First-principles data

- HfTaCu2Si4 (P4mm): r²SCAN 5d-projected electron count per Hf site in the occupied bands 3.5, E_F-referenced center of mass of the occupied Hf 5d partial DOS -2.83 eV, 5d-projected electron count per Ta site in the occupied bands 4.4, E_F-referenced center of mass of the occupied Ta 5d partial DOS -3.07 eV, 3d-projected electron count per Cu site in the occupied bands 9.7, E_F-referenced center of mass of the occupied Cu 3d partial DOS -3.96 eV
- Cs4PaO5 (P-1): r²SCAN 5p-projected electron count per Cs site in the occupied bands 5.9, occupied Cs 5p band center relative to the valence band maximum -7.83 eV, 6d-projected electron count per Pa site in the occupied bands 1.7, occupied Pa 6d band center relative to the valence band maximum -2.28 eV, 5f-projected electron count per Pa site in the occupied bands 1.6, occupied Pa 5f band center relative to the valence band maximum -1.24 eV
- Ir2Zn5Ga (Immm): r²SCAN 4p-projected electron count per Ga site in the occupied bands 2.5, E_F-referenced center of mass of the occupied Ga 4p partial DOS -4.35 eV
- CaRh4B4 (P4_2/n): r²SCAN 4d-projected electron count per Rh site in the occupied bands 8.2, E_F-referenced center of mass of the occupied Rh 4d partial DOS -3.51 eV, 2p-projected electron count per B site in the occupied bands 2.4, E_F-referenced center of mass of the occupied B 2p partial DOS -4.53 eV
- Na2VSiO4(CO3) (P2_1/m): r2SCAN+U 3d-projected electron count per V site in the occupied bands 2.9, occupied V 3d band center relative to the valence band maximum -3.73 eV, 3p-projected electron count per Si site in the occupied bands 0.9, occupied Si 3p band center relative to the valence band maximum -5.30 eV, 2p-projected electron count per C site in the occupied bands 1.4, occupied C 2p band center relative to the valence band maximum -7.12 eV
- ScPtAlSi (C2/m): r²SCAN 3p-projected electron count per Si site in the occupied bands 3.0, E_F-referenced center of mass of the occupied Si 3p partial DOS -4.56 eV
- Zr6Sb2As (Amm2): r²SCAN 4d-projected electron count per Zr site in the occupied bands 3.2, E_F-referenced center of mass of the occupied Zr 4d partial DOS -2.10 eV, 5s-projected electron count per Sb site in the occupied bands 1.4, E_F-referenced center of mass of the occupied Sb 5s partial DOS -10.57 eV, 5p-projected electron count per Sb site in the occupied bands 3.6, E_F-referenced center of mass of the occupied Sb 5p partial DOS -3.96 eV
- CuSbOSe (Aem2): r²SCAN 2p-projected electron count per O site in the occupied bands 5.0, occupied O 2p band center relative to the valence band maximum -5.05 eV, 4p-projected electron count per Se site in the occupied bands 4.8, occupied Se 4p band center relative to the valence band maximum -3.65 eV
- Pa2SI8 (C2/m): r2SCAN+rVV10 6d-projected electron count per Pa site in the occupied bands 2.8, 5f-projected electron count per Pa site in the occupied bands 1.7, occupied Pa 5f band center relative to the valence band maximum -1.16 eV, 3p-projected electron count per S site in the occupied bands 4.3, occupied S 3p band center relative to the valence band maximum -2.02 eV, 5p-projected electron count per I site in the occupied bands 5.1
- K2In2As3 (P2_1/c): r2SCAN+rVV10 3p-projected electron count per K site in the occupied bands 6.0, occupied K 3p band center relative to the valence band maximum -14.36 eV, 5s-projected electron count per In site in the occupied bands 1.1, occupied In 5s band center relative to the valence band maximum -5.36 eV, 5p-projected electron count per In site in the occupied bands 1.8, 4s-projected electron count per As site in the occupied bands 1.6
- CaRhGeSi2 (I4mm): r²SCAN 3p-projected electron count per Si site in the occupied bands 2.8, E_F-referenced center of mass of the occupied Si 3p partial DOS -3.84 eV
- LuPdGe (Imm2): r²SCAN 4s-projected electron count per Ge site in the occupied bands 1.3, E_F-referenced center of mass of the occupied Ge 4s partial DOS -9.13 eV, 4p-projected electron count per Ge site in the occupied bands 3.1, E_F-referenced center of mass of the occupied Ge 4p partial DOS -3.17 eV